DFT results

1. C15 LaRh2 in Fd-3m, No. 227: r²SCAN Tc with μ* = 0.10 0.00 K, Tc with μ* = 0.16 0.00 K
2. CoHf2V3 in R-3m, No. 166: PBEsol+SOC Tc with μ* = 0.10 0.00 K, Tc with μ* = 0.16 0.00 K
3. monoclinic NbTe2: PBEsol+SOC Tc with μ* = 0.10 0.18 K, Tc with μ* = 0.16 0.00 K
4. Al2Ge2Sr3 in Immm, No. 71: r²SCAN Tc with μ* = 0.10 0.00 K, Tc with μ* = 0.16 0.00 K